Computed values

Q: What does HISS give for oxygen vacancy near the a-SiO2/a-InGaZnO4 interface (a-SiO2 side, 3.2 Å from interface 1, site with 2 Si nearest neighbors) (remark: one site in one model; one charge is only metastable; includes a wider rearrangement of the stack; not converged with the cell's size; the same calculation in HSE06 missed its lab check)?
A: The defect level (+2/+1) above E_V of a-InGaZnO4 is 5.60 eV and the defect level (+2/0) above E_V of a-InGaZnO4 is 3.60 eV.